DFT results

r2SCAN on r2SCAN+rVV10 geometries gives reacted Si2H6 (split into SiH3 (on Co) and SiH3 (on Co and Si)) on uncovered (111) face of CoSi₂ with a terminal silicon–cobalt–silicon trilayer (at a coverage of 0.91/nm²) (remark: other products may be lower) a work function of the adsorbate-covered surface of 5.09 eV.
r2SCAN on r2SCAN+rVV10 geometries gives intact adsorbed TiBr4 on clean NiAl(110) surface (at a coverage of 1.08/nm²) a work function of the adsorbate-covered surface of 4.84 eV.